Calculated properties

| Compound | Case | Functional | Remark | Mean H-Ge ICOHP (added H bonded to 1 Ge) [eV] | Mean H-Ge bond order ICOBI (added H bonded to 1 Ge) |
|---|---|---|---|---|---|
| initially bare Ge(100), with buckled dimers (p(2×2)), after adsorbing 7.8 H per nm² | 1.28 nm² cell | r2SCAN+rVV10 | a rebuilt layer, which a real surface needn't reach; from a provisional projection | -6.04 | 0.94 |
| initially bare Si0.5Ge0.5(100), with buckled dimers (p(2×2)), after adsorbing 6.5 HF per nm² | 1.23 nm² cell | r2SCAN+rVV10 | a rebuilt layer, which a real surface needn't reach; from a provisional projection; one random arrangement of the alloy | -6.12 | 0.93 |